First-principles data

compound, system, theory, remark, relative energy (on-surface fluorine taken as zero) [eV]
interstitial fluorine just below the silicon-terminated (112) surface of tetragonal MoSi2, "least strongly bound atom of the F adlayer (9.7 nm⁻², 8 per cell), lowest-energy site at a depth of up to 2.15 Å, other adatoms remaining on the surface", BEEF-vdW on rescaled rev-vdW-DF2 geometries, the same calculation in rev-vdW-DF2 missed its lab check on pure metals, 5.36